DFT results

* InLaRu [C2/m]: r²SCAN C44 38.7 GPa, C55 37.4 GPa, C66 39.7 GPa, C15 3.2 GPa, C25 6.8 GPa, C35 -18.0 GPa